Calculated properties

The (100) surface of Ca2CrN3 (P-1) (14.1 Å film) was studied in r²SCAN, where its ionization potential (IP) equals 2.53 eV.